Simulation summary

At the r²SCAN level, F7HgNa3 (space group Cm) shows a theoretical smallest direct gap of 0.40 eV and a theoretical E_gap with SO coupling of 0.11 eV.
According to GW (G₀W₀@r2SCAN), Y2SiO4(CO3) (space group P-1) has a theoretical smallest direct gap of 8.14 eV, a QP weight at the VBM of 0.79, a renormalisation factor Z at the conduction-band minimum of 0.85, a theoretical E_gap with SO coupling of 8.14 eV and a theoretical direct gap Eg,dir with spin-orbit coupling included of 8.14 eV.
According to HSE06, Br6KRbZr (space group P-31c) has a theoretical smallest direct gap of 4.06 eV and a theoretical E_gap with SO coupling of 3.97 eV.
At the HSE06 level, Ba4Mn3O12Pu (space group C2/m) shows a theoretical smallest direct gap of 2.77 eV.
At the HSE06 level, F4HK5 (space group C2/m) shows a theoretical smallest direct gap of 5.88 eV and a theoretical E_gap with SO coupling of 5.35 eV.
At the HSE06 level, Cl4HgTl2 (space group Pbam) shows a theoretical smallest direct gap of 3.36 eV, a theoretical E_gap with SO coupling of 3.34 eV and a theoretical direct gap Eg,dir with spin-orbit coupling included of 3.34 eV.
According to HSE06, CaCr2O4 (space group Cmcm) has a theoretical smallest direct gap of 4.30 eV.
According to HSE06, Cs3LaBi2O6 (space group P-3m1) has a theoretical smallest direct gap of 4.07 eV, a theoretical E_gap with SO coupling of 3.86 eV and a theoretical direct gap Eg,dir with spin-orbit coupling included of 3.86 eV.
At the HSE06 level, B5Ba3Be2HO13 (space group Cm) shows a theoretical smallest direct gap of 5.19 eV and a theoretical E_gap with SO coupling of 5.19 eV.
At the HSE06 level, LaSe4V (space group P-1) shows a theoretical smallest direct gap of 1.87 eV and a theoretical E_gap with SO coupling of 1.77 eV.
At the HSE06 level, O8S2TlTm (space group C2/m) (remark: 4f levels left out) shows a theoretical smallest direct gap of 6.89 eV.
According to HSE06, Fe6LaMo6O36Sr11 (space group P1) has a theoretical smallest direct gap of 1.03 eV.